[DFT (PBE)] Cs₂LiSbI₄Br₂ (space group No. 6): formation energy = -1.2 eV atom⁻¹
[PET-OMat-S (machine-learned potential)] Os-Rh-Al compound OsRhAl₂ (space group No. 225): formation energy = -0.8 eV atom⁻¹
[r2SCAN meta-GGA] Ge₇C (space group No. 8) (remark: doubtful: it includes the strain energy of another functional's geometry): formation energy = 0.3 eV atom⁻¹
[DFT (PBE)] Mg₅HgSSe₅ (space group No. 8) (remark: doubtful: it includes the strain energy of another functional's geometry): formation energy = -1.1 eV atom⁻¹
[r2SCAN meta-GGA] monoclinic zirconium oxide: formation energy = -3.7 eV atom⁻¹ [lab value: formation enthalpy -258.5 kcal/mol (monoclinic, 298 K)]
[DFT-LDA] W2Mo (space group P-3m1): formation energy = 0.0 eV atom⁻¹
[DFT (PBE)] cadmium manganese telluride (CdMn₃Te₄) (space group No. 164) (remark: not the ground state): formation energy = -0.1 eV atom⁻¹
[DFT (PBEsol)] Ti-Mn-Be-Os compound Ti₈Mn₄Be₃Os (space group No. 221) (remark: doubtful: it includes the strain energy of another functional's geometry): formation energy = -0.3 eV atom⁻¹
[PET-MAD-S 1.6 (machine-learned potential)] Nb-Mo compound NbMo (space group No. 65): formation energy = 0.0 eV atom⁻¹
[DFT (PBEsol)] InGaNAs (space group No. 156): formation energy = -0.1 eV atom⁻¹
[optB86b-vdW] iron palladium silicide (FePdSi₂) (space group No. 4) (remark: doubtful: it includes the strain energy of another functional's geometry): formation energy = -0.4 eV atom⁻¹
[DFT-LDA] InGa₂AlAs₂N₂ (space group No. 8) (remark: doubtful: it includes the strain energy of another functional's geometry): formation energy = -0.3 eV atom⁻¹
[DFT (PBEsol)] Al₆PSb₂As₃ (space group No. 6): formation energy = -0.3 eV atom⁻¹
[DFT (PBE)] scandium aluminum indium nitride (Sc₃AlInN₅) (space group No. 63): formation energy = -1.2 eV atom⁻¹
[PET-OMAD-S (machine-learned potential)] TaNb3As2P2 (space group Cm): formation energy = -0.9 eV atom⁻¹
[TPSS] rutile SnO2 (space group P42/mnm) (remark: doubtful: it includes the strain energy of another functional's geometry): formation energy = -1.8 eV atom⁻¹ [lab value: formation enthalpy -579 kJ/mol (298 K)]
[PET-OMat-S (machine-learned potential)] Mo₈MnCoPt₂Ni₄ (space group No. 139): formation energy = -0.1 eV atom⁻¹
[DFT (PBE)] yttrium scandium indium nitride (Y₂Sc₂In₃N₇) (space group No. 44) (remark: doubtful: it includes the strain energy of another functional's geometry): formation energy = -0.9 eV atom⁻¹
[DFT-LDA] copper gallium aluminum oxide (Cu₂GaAlO₄) (space group No. 164): formation energy = -1.9 eV atom⁻¹
[MACE-MPA-0 (machine-learned potential)] rubidium iron arsenide (RbFe₂As₂) (space group No. 139): formation energy = -0.3 eV atom⁻¹
[MACE-MPA-0 (machine-learned potential)] Mn-Fe compound Mn₂Fe₃ (space group No. 12): formation energy = 0.1 eV atom⁻¹
[DFT (PBE)] palladium cobalt silicide (Pd₄Co₂Si₃) (space group No. 38) (remark: doubtful: it includes the strain energy of another functional's geometry): formation energy = -0.5 eV atom⁻¹
[r2SCAN meta-GGA] sodium lithium indium telluride (NaLiIn₂Te₄) (space group No. 97) (remark: doubtful: it includes the strain energy of another functional's geometry): formation energy = -0.7 eV atom⁻¹
[LAK] InAsSb₂Se₂Te₄ (space group No. 44) (remark: doubtful: it includes the strain energy of another functional's geometry): formation energy = 0.1 eV atom⁻¹